| Formula | Space group | Case | Functional | Remark | Result |
|---|---|---|---|---|---|
| IGZO | P2/m | vacancy–Hf defect pair (V_Ga–Hf_In), Ga and Zn ordered in rows, charge -1, spin 1/2, on the In site with 6 O at a mean 2.19 Å, about C1 symmetry, nucleus: Hf with 7 O at 1.97 to 2.41 Å, part of the defect, 4.5 Å from the atom with the most spin | r2SCAN on HSE06 geometries | the isotropic part lacks core polarization | ¹⁷⁷Hf isotropic hyperfine parameter a_iso -0.51 MHz; ¹⁷⁷Hf anisotropic hyperfine parameter b (A∥ = a + 2b) 0.07 MHz |
| α-cristobalite SiO2(101) with 4.9 single silanols per nm² | - | Si atom (in a molecule with no bond to the surface; bonded to N and 3 C) of intact adsorbed trimethyl(pyrrolidino)silane, coverage 0.61 per nm² | HSE06 ΔSCF on r2SCAN+rVV10 geometries | not checked against measurements | core-level Si 2p3/2 binding-energy shift (relative to Si bonded to N and 3 C in gaseous SiMe3(NC4H8)) 0.34 eV |